DFT results

- cubic In$_{2}$O$_{3}$, N-Sn pair (N$_{\mathrm{O}}$–Sn$_{\mathrm{In}}$), charge +1, spin 1/2, on the In site with 6 O at a mean 2.18 Å, about C1 symmetry, nucleus: In with 5 O at 2.16 to 2.23 Å and 1 N at 2.17 Å, 2.17 Å from the atom with the most spin: DD-PBE0 on HSE06 geometries ¹¹⁵In nuclear quadrupole coupling constant -147 MHz, site spin magnetisation (Voronoi-cell integration) -0.006 electrons